Computed values

Crystal & Space group & Case & Theory & Remark & Result \\
\hline
hexagonal Ru & P63/mmc, hexagonal & in compression along [2-1-10], other stresses relaxed & r²SCAN & - & transverse strain perpendicular to the loading direction and to [0001] at 12% compressive strain 3.9 % \\
cubic W & Im-3m, cubic & in tension along [221], other stresses relaxed & r²SCAN & - & transverse strain along [1-10] at 1% tensile strain -0.3 %; transverse strain along [1-10] at 2.5% tensile strain -0.8 %; transverse strain along [1-10] at 5% tensile strain -1.5 %; transverse strain along [1-10] at 7.5% tensile strain -2.0 %; transverse strain along [1-10] at 10% tensile strain -2.5 %; transverse strain along [1-10] at 12.5% tensile strain -2.8 % \\
Si & Fd-3m & in compression along [110], other stresses relaxed & r²SCAN & - & transverse strain perpendicular to the loading direction and to [001] at 12% compressive strain 1.5 %; transverse strain perpendicular to the loading direction and to [001] at 14% compressive strain 2.2 %; transverse strain perpendicular to the loading direction and to [001] at 15% compressive strain 2.9 %; transverse strain perpendicular to the loading direction and to [001] at 16% compressive strain 3.6 % \\
hexagonal Ti & P63/mmc, hexagonal & in tension along [0001], other stresses relaxed & r²SCAN & in r2SCAN the structure is unstable, or nearly so, even before it's strained & transverse strain perpendicular to the loading direction and to [2-1-10] at 15% tensile strain -4.0 %; transverse strain perpendicular to the loading direction and to [2-1-10] at 17.5% tensile strain -4.8 %; transverse strain perpendicular to the loading direction and to [2-1-10] at 20% tensile strain -5.5 %; transverse strain perpendicular to the loading direction and to [2-1-10] at 22.5% tensile strain -6.1 %; transverse strain perpendicular to the loading direction and to [2-1-10] at 25% tensile strain -6.5 %; transverse strain perpendicular to the loading direction and to [2-1-10] at 27.5% tensile strain -6.9 % \\
cubic AlNi & Pm-3m, cubic & in tension along [100], other stresses relaxed & r²SCAN & - & transverse strain perpendicular to the loading direction and to [010] at 15% tensile strain -5.5 %; transverse strain perpendicular to the loading direction and to [010] at 17.5% tensile strain -6.3 %; transverse strain perpendicular to the loading direction and to [010] at 20% tensile strain -7.1 %; transverse strain perpendicular to the loading direction and to [010] at 22.5% tensile strain -7.9 %; transverse strain perpendicular to the loading direction and to [010] at 25% tensile strain -8.5 %; transverse strain perpendicular to the loading direction and to [010] at 27.5% tensile strain -9.1 % \\
cubic Ni & Fm-3m, cubic & in tension along [110], other stresses relaxed & GGA-PBEsol & - & transverse strain perpendicular to the loading direction and to [001] at 10% tensile strain 0.2 %; transverse strain perpendicular to the loading direction and to [001] at 12.5% tensile strain 0.4 % \\
GaAs & F-43m, cubic & ordered alloy with germanium at a site fraction x = 1/8 on the gallium sublattice, neutral Ga7GeAs8 cell of symmetry F-43m, in tension along [111], other stresses relaxed & r²SCAN & - & transverse strain along [1-10] at 15% tensile strain -2.2 %; transverse strain along [1-10] at 16.7% tensile strain -2.2 %; transverse strain along [1-10] at 17.5% tensile strain -2.3 %; transverse strain along [1-10] at 18.8% tensile strain -2.2 %; transverse strain along [1-10] at 20% tensile strain -2.2 % \\
cubic InSb & F-43m, cubic & in tension along [110], other stresses relaxed & r²SCAN & - & transverse strain along [001] at 1% tensile strain -0.5 %; transverse strain along [001] at 2.5% tensile strain -1.3 %; transverse strain along [001] at 5% tensile strain -2.7 %; transverse strain along [001] at 7.5% tensile strain -4.1 %; transverse strain along [001] at 10% tensile strain -5.6 %; transverse strain along [001] at 12.5% tensile strain -7.2 % \\
tetragonal MoSi2 & I4/mmm, tetragonal & C11b structure, under a constant hydrostatic pressure of 4 GPa, in tension along [001], other stresses relaxed, stress and strain counted from the hydrostatic state & r²SCAN & - & transverse strain along [100] at 1% tensile strain -0.2 %; transverse strain along [100] at 2.5% tensile strain -0.5 %; transverse strain along [100] at 5% tensile strain -0.9 %; transverse strain along [100] at 7.5% tensile strain -1.3 %; transverse strain along [100] at 10% tensile strain -1.7 % \\
cubic TiN & Fm-3m, cubic & under a constant hydrostatic pressure of 8 GPa, in tension along [100], other stresses relaxed, stress and strain counted from the hydrostatic state & r²SCAN & - & transverse strain perpendicular to the loading direction and to [010] at 1% tensile strain -0.2 %; transverse strain perpendicular to the loading direction and to [010] at 2.5% tensile strain -0.4 %; transverse strain perpendicular to the loading direction and to [010] at 5% tensile strain -0.8 %; transverse strain perpendicular to the loading direction and to [010] at 7.5% tensile strain -1.1 % \\
SiO2 & P3121 & α-quartz structure, in tension along [2-1-10], other stresses relaxed & r²SCAN & - & transverse strain along [01-10] at 15% tensile strain -0.6 %; transverse strain along [01-10] at 17.5% tensile strain -0.7 %; transverse strain along [01-10] at 20% tensile strain -0.7 %; transverse strain along [01-10] at 22.5% tensile strain -0.7 %; transverse strain along [01-10] at 25% tensile strain -0.8 %; transverse strain along [01-10] at 27.5% tensile strain -0.8 % \\
monoclinic Ga2O3 & C2/m, monoclinic & β-gallia-type structure, axes b < c < a, β = 104°, in tension along [100], other stresses relaxed & r²SCAN & - & transverse strain along [010] at 1% tensile strain -0.3 %; transverse strain along [010] at 2.5% tensile strain -0.7 %; transverse strain along [010] at 5% tensile strain -1.4 %; transverse strain along [010] at 7.5% tensile strain -2.0 %; transverse strain along [010] at 8.8% tensile strain -2.3 %; transverse strain along [010] at 10% tensile strain -2.6 % \\
CoSi2 & Fm-3m & fluorite-type structure, under a constant hydrostatic pressure of 8 GPa, in tension along [111], other stresses relaxed, stress and strain counted from the hydrostatic state & r²SCAN & - & transverse strain perpendicular to the loading direction and to [1-10] at 1% tensile strain -0.3 %; transverse strain perpendicular to the loading direction and to [1-10] at 2.5% tensile strain -0.7 %; transverse strain perpendicular to the loading direction and to [1-10] at 5% tensile strain -1.5 %; transverse strain perpendicular to the loading direction and to [1-10] at 7.5% tensile strain -2.3 %; transverse strain perpendicular to the loading direction and to [1-10] at 8.8% tensile strain -2.7 %; transverse strain perpendicular to the loading direction and to [1-10] at 9.4% tensile strain -2.9 % \\
AlN & P63mc, hexagonal & ordered alloy with yttrium at a site fraction x = 1/8 on the aluminum sublattice, wurtzite structure, neutral Al7YN8 cell of symmetry P3m1, in tension along [0001], other stresses relaxed & r²SCAN & - & transverse strain perpendicular to the loading direction and to [2-1-10] at 1% tensile strain -0.2 %; transverse strain perpendicular to the loading direction and to [2-1-10] at 2.5% tensile strain -0.6 %; transverse strain perpendicular to the loading direction and to [2-1-10] at 5% tensile strain -1.0 %; transverse strain perpendicular to the loading direction and to [2-1-10] at 7.5% tensile strain -1.5 %; transverse strain perpendicular to the loading direction and to [2-1-10] at 10% tensile strain -1.8 %; transverse strain perpendicular to the loading direction and to [2-1-10] at 12.5% tensile strain -2.1 % \\
tetragonal WSi2 & I4/mmm, tetragonal & C11b structure, in tension along [001], other stresses relaxed & r²SCAN & - & transverse strain perpendicular to the loading direction and to [100] at 1% tensile strain -0.2 %; transverse strain perpendicular to the loading direction and to [100] at 2.5% tensile strain -0.4 %; transverse strain perpendicular to the loading direction and to [100] at 5% tensile strain -0.8 %; transverse strain perpendicular to the loading direction and to [100] at 7.5% tensile strain -1.2 % \\
rhombohedral TaLiO3 & R3c, rhombohedral & LiNbO3-type structure, in tension along [10-10], other stresses relaxed & r²SCAN & - & transverse strain perpendicular to the loading direction and to [-12-10] at 1% tensile strain -0.2 %; transverse strain perpendicular to the loading direction and to [-12-10] at 2.5% tensile strain -0.6 %; transverse strain perpendicular to the loading direction and to [-12-10] at 5% tensile strain -1.1 %; transverse strain perpendicular to the loading direction and to [-12-10] at 7.5% tensile strain -1.5 %; transverse strain perpendicular to the loading direction and to [-12-10] at 8.8% tensile strain -1.6 %; transverse strain perpendicular to the loading direction and to [-12-10] at 9.5% tensile strain -1.6 % \\